r²SCAN gives CaRh2Si2Sr (P4mm) a Rh 4d orbital occupancy per atom of 8.5, a mean energy of the filled rhodium 4d states measured from the Fermi level of -3.33 eV, a Si 3p orbital occupancy per atom of 3.1 and a mean energy of the filled silicon 3p states measured from the Fermi level of -3.19 eV.